| Formula | Symmetry | System | experiment | Theory | Remark | Electron effective mass m* [m0] |
|---|---|---|---|---|---|---|
| Kr (krypton) | Fm-3m | P = 1 GPa | Kr (solid, Fm-3m) at ambient pressure: electron mass 0.5 m_e (from Wannier series of methyl iodide impurity, impurity absorption spectra) | r2SCAN+D3(BJ) | - | 0.42 |
| alpha-magnesium sesquicarbide | - | P = 3 GPa | - | r2SCAN meta-GGA | - | 0.46 |
| C12H12Cl4N2Ni | P-1 | with the lattice vectors of C12H12Cl4N2Pd | - | vdW-DF3-opt2 | - | 1.03 |
| vacancy-ordered double perovskite Rb2SeBr6 | - | -1.2% axial strain in the [111] direction | - | r2SCAN meta-GGA | doubtful | 0.38 |
| W2VReS8 | Imm2 | - | - | DFT (PBEsol) | - | 0.71 |
| Mg2GeO4 (magnesium orthogermanate) | C2/m | with the lattice vectors of Mg2SnO4 | - | r2SCAN meta-GGA | doubtful: a control may not isolate what it is meant to, or may not be quite as described | 0.34 |
| C6H16O14 | P-1 | P = 4 GPa | - | r2SCAN meta-GGA | - | 0.68 |
| Ga4Al3Sb4As3 | Imm2 | - | - | r2SCAN meta-GGA | doubtful | 0.08 |
| Ca3GeO5 | P-43m | ε_biax = -1.5% in the (001) plane | - | r2SCAN meta-GGA | - | 0.43 |
| Pb5ZnSe6 | C2/m | ε = +3% along [001], all other strain components zero | - | r2SCAN meta-GGA | doubtful | 0.20 |
| lanthanum zirconate pyrochlore | - | ε_biax = +1.2% in the (111) plane | - | r2SCAN meta-GGA | - | 1.09 |
| Al2Ga3N3As2 | C2 | ε_biax = -3% in the (001) plane | - | DFT (PBEsol) | - | 0.31 |
| β-tin(II) sulfide | - | ε_biax = -2% in the (010) plane | unstrained SnS (orthorhombic, Pnma): electron mass 0.45 m_e (density-of-states) | mBJ | - | 0.30 |
| Na4SeO5 | I4 | on the lattice of Na4TeO5 | - | r2SCAN meta-GGA | - | 0.54 |
| ordered In0.5Sc0.5N | P-3m1 | with the lattice vectors of GaScN2 | - | r2SCAN meta-GGA | - | 0.26 |
| Zn3SSeTe | Imm2 | +3% axial strain in the [010] direction | - | r2SCAN meta-GGA | - | 0.14 |
| AgLiZnGeTe4 | I-4 | - | - | r2SCAN meta-GGA | - | 0.25 |
| CaMgTi4O10 | Amm2 | +1% axial strain in the [001] direction | - | HSE06 hybrid DFT | doubtful | 1.28 |
| SrAgTeBr | P4/nmm | on the lattice of SrAgTeCl | - | TPSS | - | 0.20 |
| C9H5N | P-1 | - | - | HSE06+D3(BJ) | doubtful | 1.86 |
| stannite Cu2ZnSiTe4 | I-42m | - | - | DFT (PBEsol) | doubtful: the gap is so narrow that the bands may be inverted | 0.18 |
| ordered NaTa0.25Nb0.75N2 | P-4 | - | - | DFT (PBEsol) | - | 0.66 |
| PbTaNO2 | P4/mmm | - | - | LDA (VWN) | doubtful | 0.45 |
| rocksaline MgWN2 | - | ε_biax = -1% in the (0001) plane | - | DFT (PBEsol) | doubtful: two programs disagree under PBEsol | 0.59 |